First-principles data

Compound	Symmetry	Functional	Remark	Result	lab value
TbAgPd6O8	Pm-3	HSE06	-	phonon thermal conductivity along a at 300 K from the BTE with HSE06 force constants 13.31 W/(m·K); HSE06 phonon thermal conductivity in the b direction at 300 K from Boltzmann transport theory 13.31 W/(m·K); lattice thermal conductivity along the c axis at 300 K (BTE, HSE06) 13.31 W/(m·K); MFP below which phonons contribute 50% of κ_lat at 300 K (HSE06, BTE) 68.7 nm; κL,avg (300 K, isotopically pure, BTE, HSE06) 13.85 W/(m·K); relative weight of the four-phonon channel in the scattering of phonons that carry heat, from HSE06-based Boltzmann transport at 300 K 9.4 %	-
La2SnSe	I41/amd	HSE06	without scattering by electrons; metallic, and in good metals electrons carry most of the heat; the lattice part leaves out scattering by electrons, so may be too high	phonon thermal conductivity along a at 300 K from the BTE with HSE06 force constants 10.70 W/(m·K); HSE06 phonon thermal conductivity in the b direction at 300 K from Boltzmann transport theory 10.70 W/(m·K); lattice thermal conductivity along the c axis at 300 K (BTE, HSE06) 8.16 W/(m·K); κL,avg (300 K, isotopically pure, BTE, HSE06) 10.07 W/(m·K); largest principal value of the lattice thermal conductivity tensor at 300 K (HSE06, phonon BTE) 10.70 W/(m·K)	-
columbite calcium metaniobate	-	HSE06	-	phonon thermal conductivity along a at 300 K from the BTE with HSE06 force constants 2.93 W/(m·K); HSE06 phonon thermal conductivity in the b direction at 300 K from Boltzmann transport theory 2.86 W/(m·K); lattice thermal conductivity along the c axis at 300 K (BTE, HSE06) 5.58 W/(m·K); MFP below which phonons contribute 50% of κ_lat at 300 K (HSE06, BTE) 18.4 nm; κL,avg (300 K, isotopically pure, BTE, HSE06) 3.83 W/(m·K); relative weight of the four-phonon channel in the scattering of phonons that carry heat, from HSE06-based Boltzmann transport at 300 K 6.6 %	-
K4Hf5O12	P-3m1	HSE06	-	phonon thermal conductivity along a at 300 K from the BTE with HSE06 force constants 5.04 W/(m·K); HSE06 phonon thermal conductivity in the b direction at 300 K from Boltzmann transport theory 5.04 W/(m·K); lattice thermal conductivity along the c axis at 300 K (BTE, HSE06) 3.82 W/(m·K); MFP below which phonons contribute 50% of κ_lat at 300 K (HSE06, BTE) 29.3 nm; κL,avg (300 K, isotopically pure, BTE, HSE06) 4.65 W/(m·K); relative weight of the four-phonon channel in the scattering of phonons that carry heat, from HSE06-based Boltzmann transport at 300 K 8.4 %	-
Ca2VN3	C2/c	HSE06	-	phonon thermal conductivity along a at 300 K from the BTE with HSE06 force constants 3.33 W/(m·K); HSE06 phonon thermal conductivity in the b direction at 300 K from Boltzmann transport theory 2.99 W/(m·K); lattice thermal conductivity along the c axis at 300 K (BTE, HSE06) 3.13 W/(m·K); MFP below which phonons contribute 50% of κ_lat at 300 K (HSE06, BTE) 11.6 nm; κL,avg (300 K, isotopically pure, BTE, HSE06) 3.16 W/(m·K); relative weight of the four-phonon channel in the scattering of phonons that carry heat, from HSE06-based Boltzmann transport at 300 K 8.7 %	-
double perovskite Ca2ScSbO6	-	HSE06	-	phonon thermal conductivity along a at 300 K from the BTE with HSE06 force constants 6.53 W/(m·K); HSE06 phonon thermal conductivity in the b direction at 300 K from Boltzmann transport theory 6.48 W/(m·K); lattice thermal conductivity along the c axis at 300 K (BTE, HSE06) 6.87 W/(m·K); MFP below which phonons contribute 50% of κ_lat at 300 K (HSE06, BTE) 41.1 nm; κL,avg (300 K, isotopically pure, BTE, HSE06) 6.72 W/(m·K); relative weight of the four-phonon channel in the scattering of phonons that carry heat, from HSE06-based Boltzmann transport at 300 K 9.0 %	-
Ba4PtO6	R-3c	HSE06	-	phonon thermal conductivity along a at 300 K from the BTE with HSE06 force constants 2.43 W/(m·K); HSE06 phonon thermal conductivity in the b direction at 300 K from Boltzmann transport theory 2.43 W/(m·K); lattice thermal conductivity along the c axis at 300 K (BTE, HSE06) 2.91 W/(m·K); MFP below which phonons contribute 50% of κ_lat at 300 K (HSE06, BTE) 16.2 nm; κL,avg (300 K, isotopically pure, BTE, HSE06) 2.60 W/(m·K); relative weight of the four-phonon channel in the scattering of phonons that carry heat, from HSE06-based Boltzmann transport at 300 K 6.3 %	-
La2N2S	C2/c	HSE06	-	phonon thermal conductivity along a at 300 K from the BTE with HSE06 force constants 2.54 W/(m·K); HSE06 phonon thermal conductivity in the b direction at 300 K from Boltzmann transport theory 2.75 W/(m·K); lattice thermal conductivity along the c axis at 300 K (BTE, HSE06) 2.84 W/(m·K); MFP below which phonons contribute 50% of κ_lat at 300 K (HSE06, BTE) 20.8 nm; κL,avg (300 K, isotopically pure, BTE, HSE06) 2.76 W/(m·K); relative weight of the four-phonon channel in the scattering of phonons that carry heat, from HSE06-based Boltzmann transport at 300 K 8.6 %	-
ZnAlSbTe	R3m	HSE06	-	phonon thermal conductivity along a at 300 K from the BTE with HSE06 force constants 16.05 W/(m·K); HSE06 phonon thermal conductivity in the b direction at 300 K from Boltzmann transport theory 16.05 W/(m·K); lattice thermal conductivity along the c axis at 300 K (BTE, HSE06) 14.23 W/(m·K); MFP below which phonons contribute 50% of κ_lat at 300 K (HSE06, BTE) 93.5 nm; κL,avg (300 K, isotopically pure, BTE, HSE06) 16.05 W/(m·K); relative weight of the four-phonon channel in the scattering of phonons that carry heat, from HSE06-based Boltzmann transport at 300 K 15.0 %	-
Y2GaSe	Cmcm	HSE06	without scattering by electrons; metallic, and in good metals electrons carry most of the heat; the lattice part leaves out scattering by electrons, so may be too high	phonon thermal conductivity along a at 300 K from the BTE with HSE06 force constants 12.99 W/(m·K); HSE06 phonon thermal conductivity in the b direction at 300 K from Boltzmann transport theory 6.16 W/(m·K); lattice thermal conductivity along the c axis at 300 K (BTE, HSE06) 14.10 W/(m·K); κL,avg (300 K, isotopically pure, BTE, HSE06) 11.40 W/(m·K); largest principal value of the lattice thermal conductivity tensor at 300 K (HSE06, phonon BTE) 14.10 W/(m·K)	-
Ba3GaN3	P63/m	HSE06	-	phonon thermal conductivity along a at 300 K from the BTE with HSE06 force constants 1.71 W/(m·K); HSE06 phonon thermal conductivity in the b direction at 300 K from Boltzmann transport theory 1.71 W/(m·K); lattice thermal conductivity along the c axis at 300 K (BTE, HSE06) 3.19 W/(m·K); MFP below which phonons contribute 50% of κ_lat at 300 K (HSE06, BTE) 20.9 nm; κL,avg (300 K, isotopically pure, BTE, HSE06) 2.21 W/(m·K); relative weight of the four-phonon channel in the scattering of phonons that carry heat, from HSE06-based Boltzmann transport at 300 K 10.7 %	-
Ga2Al4O9	P-3c1	HSE06	-	phonon thermal conductivity along a at 300 K from the BTE with HSE06 force constants 14.30 W/(m·K); HSE06 phonon thermal conductivity in the b direction at 300 K from Boltzmann transport theory 14.30 W/(m·K); lattice thermal conductivity along the c axis at 300 K (BTE, HSE06) 17.19 W/(m·K); MFP below which phonons contribute 50% of κ_lat at 300 K (HSE06, BTE) 78.7 nm; κL,avg (300 K, isotopically pure, BTE, HSE06) 15.40 W/(m·K); relative weight of the four-phonon channel in the scattering of phonons that carry heat, from HSE06-based Boltzmann transport at 300 K 3.4 %	-
Ca2Mg(BO3)2	C2/m	HSE06	-	phonon thermal conductivity along a at 300 K from the BTE with HSE06 force constants 2.83 W/(m·K); HSE06 phonon thermal conductivity in the b direction at 300 K from Boltzmann transport theory 3.27 W/(m·K); lattice thermal conductivity along the c axis at 300 K (BTE, HSE06) 2.71 W/(m·K); MFP below which phonons contribute 50% of κ_lat at 300 K (HSE06, BTE) 2.9 nm; κL,avg (300 K, isotopically pure, BTE, HSE06) 3.00 W/(m·K); relative weight of the four-phonon channel in the scattering of phonons that carry heat, from HSE06-based Boltzmann transport at 300 K 19.0 %	-
zinc-blende aluminium phosphide	-	HSE06	-	phonon thermal conductivity along a at 300 K from the BTE with HSE06 force constants 106.06 W/(m·K); HSE06 phonon thermal conductivity in the b direction at 300 K from Boltzmann transport theory 106.06 W/(m·K); lattice thermal conductivity along the c axis at 300 K (BTE, HSE06) 106.06 W/(m·K); MFP below which phonons contribute 50% of κ_lat at 300 K (HSE06, BTE) 218.2 nm; κL,avg (300 K, isotopically pure, BTE, HSE06) 106.06 W/(m·K); relative weight of the four-phonon channel in the scattering of phonons that carry heat, from HSE06-based Boltzmann transport at 300 K 8.4 %	thermal conductivity 0.9 W/(cm K), or 90 W/(m K) (zincblende), thermal conductivity 92 W/(m K) (cubic)
RbInTe2	I4/mcm	HSE06	-	phonon thermal conductivity along a at 300 K from the BTE with HSE06 force constants 0.48 W/(m·K); HSE06 phonon thermal conductivity in the b direction at 300 K from Boltzmann transport theory 0.48 W/(m·K); lattice thermal conductivity along the c axis at 300 K (BTE, HSE06) 1.86 W/(m·K); MFP below which phonons contribute 50% of κ_lat at 300 K (HSE06, BTE) 8.2 nm; κL,avg (300 K, isotopically pure, BTE, HSE06) 0.95 W/(m·K); relative weight of the four-phonon channel in the scattering of phonons that carry heat, from HSE06-based Boltzmann transport at 300 K 20.2 %	-
HAsO3 (metaarsenic acid)	P21/c	HSE06+D3	-	phonon thermal conductivity along a at 300 K from the BTE with HSE06 force constants 3.32 W/(m·K); HSE06 phonon thermal conductivity in the b direction at 300 K from Boltzmann transport theory 2.59 W/(m·K); lattice thermal conductivity along the c axis at 300 K (BTE, HSE06) 15.92 W/(m·K); relative weight of the four-phonon channel in the scattering of phonons that carry heat, from HSE06-based Boltzmann transport at 300 K 26.0 %; largest principal value of the lattice thermal conductivity tensor at 300 K (HSE06, phonon BTE) 15.93 W/(m·K); MFP below which phonons contribute 50% of κ_lat at 300 K (HSE06, BTE) 31.2 nm	-
MgZn4Te5	P3m1	HSE06	-	phonon thermal conductivity along a at 300 K from the BTE with HSE06 force constants 11.60 W/(m·K); HSE06 phonon thermal conductivity in the b direction at 300 K from Boltzmann transport theory 11.60 W/(m·K); lattice thermal conductivity along the c axis at 300 K (BTE, HSE06) 7.40 W/(m·K); MFP below which phonons contribute 50% of κ_lat at 300 K (HSE06, BTE) 246.0 nm; κL,avg (300 K, isotopically pure, BTE, HSE06) 10.56 W/(m·K); relative weight of the four-phonon channel in the scattering of phonons that carry heat, from HSE06-based Boltzmann transport at 300 K 16.0 %	-
CuBSeS	Cc	HSE06	-	phonon thermal conductivity along a at 300 K from the BTE with HSE06 force constants 7.22 W/(m·K); HSE06 phonon thermal conductivity in the b direction at 300 K from Boltzmann transport theory 6.41 W/(m·K); lattice thermal conductivity along the c axis at 300 K (BTE, HSE06) 7.88 W/(m·K); MFP below which phonons contribute 50% of κ_lat at 300 K (HSE06, BTE) 143.4 nm; κL,avg (300 K, isotopically pure, BTE, HSE06) 7.32 W/(m·K); relative weight of the four-phonon channel in the scattering of phonons that carry heat, from HSE06-based Boltzmann transport at 300 K 6.3 %	-
Sr3GaN3	P63/m	HSE06	-	phonon thermal conductivity along a at 300 K from the BTE with HSE06 force constants 4.13 W/(m·K); HSE06 phonon thermal conductivity in the b direction at 300 K from Boltzmann transport theory 4.13 W/(m·K); lattice thermal conductivity along the c axis at 300 K (BTE, HSE06) 6.37 W/(m·K); MFP below which phonons contribute 50% of κ_lat at 300 K (HSE06, BTE) 43.7 nm; κL,avg (300 K, isotopically pure, BTE, HSE06) 4.89 W/(m·K); relative weight of the four-phonon channel in the scattering of phonons that carry heat, from HSE06-based Boltzmann transport at 300 K 4.9 %	-
MgCr2S4 (magnesium thiochromite)	Fd-3m	HSE06	without scattering by spins	phonon thermal conductivity along a at 300 K from the BTE with HSE06 force constants 22.65 W/(m·K); HSE06 phonon thermal conductivity in the b direction at 300 K from Boltzmann transport theory 22.65 W/(m·K); lattice thermal conductivity along the c axis at 300 K (BTE, HSE06) 22.65 W/(m·K); κL,avg (300 K, isotopically pure, BTE, HSE06) 23.12 W/(m·K); largest principal value of the lattice thermal conductivity tensor at 300 K (HSE06, phonon BTE) 22.65 W/(m·K)	-
CuTaO3	C2/m	HSE06	-	phonon thermal conductivity along a at 300 K from the BTE with HSE06 force constants 4.54 W/(m·K); HSE06 phonon thermal conductivity in the b direction at 300 K from Boltzmann transport theory 3.53 W/(m·K); lattice thermal conductivity along the c axis at 300 K (BTE, HSE06) 4.74 W/(m·K); MFP below which phonons contribute 50% of κ_lat at 300 K (HSE06, BTE) 67.6 nm; κL,avg (300 K, isotopically pure, BTE, HSE06) 4.34 W/(m·K); relative weight of the four-phonon channel in the scattering of phonons that carry heat, from HSE06-based Boltzmann transport at 300 K 11.7 %	-
ringwoodite (magnesium orthosilicate)	-	HSE06	-	phonon thermal conductivity along a at 300 K from the BTE with HSE06 force constants 30.25 W/(m·K); HSE06 phonon thermal conductivity in the b direction at 300 K from Boltzmann transport theory 30.25 W/(m·K); lattice thermal conductivity along the c axis at 300 K (BTE, HSE06) 30.25 W/(m·K); MFP below which phonons contribute 50% of κ_lat at 300 K (HSE06, BTE) 56.4 nm; κL,avg (300 K, isotopically pure, BTE, HSE06) 31.30 W/(m·K); relative weight of the four-phonon channel in the scattering of phonons that carry heat, from HSE06-based Boltzmann transport at 300 K 3.6 %	Mg2SiO4 (forsterite, Pnma): thermal conductivity 5.1 W/(m K) (average value), thermal conductivity 3.3 W/(m K) (ceramic)
TiSnO4	Cmm2	HSE06	-	phonon thermal conductivity along a at 300 K from the BTE with HSE06 force constants 8.74 W/(m·K); HSE06 phonon thermal conductivity in the b direction at 300 K from Boltzmann transport theory 13.43 W/(m·K); lattice thermal conductivity along the c axis at 300 K (BTE, HSE06) 16.71 W/(m·K); MFP below which phonons contribute 50% of κ_lat at 300 K (HSE06, BTE) 35.9 nm; κL,avg (300 K, isotopically pure, BTE, HSE06) 13.11 W/(m·K); relative weight of the four-phonon channel in the scattering of phonons that carry heat, from HSE06-based Boltzmann transport at 300 K 10.3 %	-
α-strontium metasilicate	-	HSE06	-	phonon thermal conductivity along a at 300 K from the BTE with HSE06 force constants 2.15 W/(m·K); HSE06 phonon thermal conductivity in the b direction at 300 K from Boltzmann transport theory 2.07 W/(m·K); lattice thermal conductivity along the c axis at 300 K (BTE, HSE06) 2.70 W/(m·K); MFP below which phonons contribute 50% of κ_lat at 300 K (HSE06, BTE) 25.8 nm; κL,avg (300 K, isotopically pure, BTE, HSE06) 2.37 W/(m·K); relative weight of the four-phonon channel in the scattering of phonons that carry heat, from HSE06-based Boltzmann transport at 300 K 9.1 %	-